Computed values

r²SCAN predicts that tantalum trialuminide in #139 (D0₂₂, (110)[1-11] shear, other stress components relaxed) (remark: past the first instability in r2SCAN) has a change in volume when sheared to 21% strain of 2.6 % and a change in volume when sheared to 24.5% strain of 3.4 %. r²SCAN gives Mo5Si3 in I4/mcm (W5Si3-type structure, in shear on (010) along [001], other stresses relaxed) a change in volume when sheared to 21% strain of 1.7 %, a change in volume when sheared to 24.5% strain of 2.2 %, a change in volume when sheared to 28% strain of 2.7 % and a change in volume when sheared to 31.5% strain of 3.0 %. r²SCAN predicts that ZrN in Fm-3m (in uniaxial strain normal to (111), lateral lattice held) (remark: past the first instability in r2SCAN) has a volume change at 36% tensile strain of 36.0 %, a volume change at 39% tensile strain of 39.0 %, a volume change at 42% tensile strain of 42.0 %, a volume change at 45% tensile strain of 45.0 %, a volume change at 48% tensile strain of 48.0 % and a volume change at 51% tensile strain of 51.0 %. r²SCAN gives TiAl in P4/mmm (L10 structure, in tension along [100], other stresses relaxed) (remark: run without spin, though a magnetic state lies lower at the highest stress) a volume change at 1% tensile strain of 0.4 %, a volume change at 2.5% tensile strain of 1.0 %, a volume change at 5% tensile strain of 2.0 %, a volume change at 7.5% tensile strain of 3.1 %, a volume change at 10% tensile strain of 4.1 % and a volume change at 12.5% tensile strain of 5.2 %. PBEsol gives trinickel aluminide in #221 (L1₂, sheared along [-1-12] on (111), normal and other shear stresses relaxed) a change in volume when sheared to 1.4% strain of 0.0 %, a change in volume when sheared to 3.5% strain of 0.0 %, a change in volume when sheared to 7% strain of 0.2 %, a change in volume when sheared to 10.5% strain of 0.3 % and a change in volume when sheared to 14% strain of 0.6 %. r²SCAN predicts that an ordered alloy formed by replacing 1 out of every 16 Mo atoms with Cu in molybdenum in #229 (Mo<sub>15</sub>Cu (Pm-3m), neutral cell, [100] uniaxial tension with lateral and shear stresses relaxed) has a volume change at 1% tensile strain of 0.4 %, a volume change at 2.5% tensile strain of 1.1 %, a volume change at 5% tensile strain of 2.1 %, a volume change at 7.5% tensile strain of 3.1 %, a volume change at 10% tensile strain of 3.9 % and a volume change at 11.2% tensile strain of 4.1 %. r²SCAN predicts that aluminum phosphide in #216 (tensile axis ∥ [100], all other σ<sub>ij</sub> = 0) (remark: past the first instability in r2SCAN) has a volume change at 32.5% tensile strain of 19.4 %, a volume change at 35% tensile strain of 21.2 %, a volume change at 37.5% tensile strain of 21.5 % and a volume change at 40% tensile strain of 21.2 %. r²SCAN gives titanium disilicide in #70 (C54, axes ordered b < a < c, [100] uniaxial compression, transverse and shear stresses relaxed) a ΔV/V<sub>0</sub> at a compressive strain of 0.8% of -0.7 %, a ΔV/V<sub>0</sub> at a compressive strain of 2% of -1.8 %, a ΔV/V<sub>0</sub> at a compressive strain of 4% of -3.6 %, a ΔV/V<sub>0</sub> at a compressive strain of 6% of -5.3 %, a ΔV/V<sub>0</sub> at a compressive strain of 8% of -7.1 % and a ΔV/V<sub>0</sub> at a compressive strain of 10% of -8.6 %. r²SCAN predicts that tantalum carbide in #225 (tensile axis ∥ [111], all other σ<sub>ij</sub> = 0) (remark: past the first instability in r2SCAN) has a volume change at 27.5% tensile strain of 15.3 %, a volume change at 30% tensile strain of 16.2 %, a volume change at 32.5% tensile strain of 16.9 %, a volume change at 35% tensile strain of 17.3 %, a volume change at 37.5% tensile strain of 18.1 % and a volume change at 40% tensile strain of 18.7 %. r²SCAN gives MgAl2O4 in Fd-3m (spinel structure, in tension along [110], other stresses relaxed) (remark: past the first instability in r2SCAN) a volume change at 32.5% tensile strain of 8.7 %, a volume change at 35% tensile strain of 10.1 %, a volume change at 37.5% tensile strain of 11.4 % and a volume change at 40% tensile strain of 12.9 %. r²SCAN predicts that ruthenium in #225 (constant hydrostatic P = 8 GPa, tension ∥ [111], other σ<sub>ij</sub> relaxed, σ and ε referenced to the state under P alone) (remark: past the first instability in r2SCAN) has a volume change at 20% tensile strain of 13.4 %, a volume change at 22.5% tensile strain of 15.0 % and a volume change at 25% tensile strain of 16.6 %.